First-principles data

Formula  Symmetry  Functional  Result
Y2TiVO6  No. 14  r2SCAN+U  stiffness matrix element C46 -2.3 GPa
BiCr2TiO8  No. 65  r2SCAN+U  stiffness matrix element C44 117 GPa; stiffness matrix element C55 86.9 GPa; stiffness matrix element C66 38.1 GPa